At the r2SCAN level, a Ga atom (bonded to 5 O; 3.45 Å from the defect) at an O vacancy holding one H (charge -1; as H on metal; the missing O was bonded to 2 Ga and 1 Zn; nearest metals In at 2.0 Å, In at 2.1 Å, In at 2.4 Å, Ga at 2.8 Å and Ga at 3.5 Å) in a-InGaZnO4 (remark: not checked against measurements; a learned potential made the glass; it may ionize in a larger cell; metals trap two of the electrons, and in HSE06 such forms are almost never as stable as charge +1; without the cell's charged background, about 0.2 eV higher per unit of positive charge; with the core hole its sign may differ) shows a Ga 1s binding energy shift in the initial-state approximation, relative to the Ga mean in the pristine film of -0.07 eV and a ΔE_B(Ga 1s, initial state) with respect to the same site in the defect-free cell of -0.12 eV.